Simulation summary

Crystal, Symmetry, Method, Average volume per atom [A^3/atom]
YSc4AlN6, "C2, no. 5", PBE, 11.6
GeTi2O6, C2, SevenNet-0 (machine-learned potential), 18.4